Simulation summary

* TiSi₂ [Cmcm], off-stoichiometric, +0.2 at.% Si: RPBE + dilute-defect thermodynamics (remark: the same calculation in r2SCAN missed its lab check on diffusion in compounds; a lower path may exist) effective activation energy of Ti vacancy diffusion along the c axis at 300 °C (formation + migration) 3.81 eV, Q2V,eff (∥ c, 300 °C), E_f,2V + Em,2V 3.39 eV, effective activation energy of Ti interstitial diffusion along the c axis at 300 °C (formation + migration) 7.39 eV